DFT results

Task: estimate the r2SCAN result for the Al(Ga)× defect in AlGaN₂ in P3m1, trigonal (calculated in a cell of 36 atoms).
Answer: calculated widest gap near the Fermi level 3.682 eV and calculated gap between filled and empty levels 3.682 eV

Task: estimate the optB88-vdW result for the Sb(Sn) defect in SrSnP in P4/nmm, tetragonal (12.5% Sb-doped).
Answer: density of states within about 0.4 eV of the Fermi level 0.277 states/eV per atom

Task: estimate the GFN1-xTB (tight binding) result for AlGaAs2 in P4/mmm.
Answer: bulk modulus 79 GPa

Q: What does PBEsol give for IrCuAl₄ in I422, tetragonal (remark: without LO-TO splitting)?
A: The highest zone-center phonon frequency is 347 cm-1.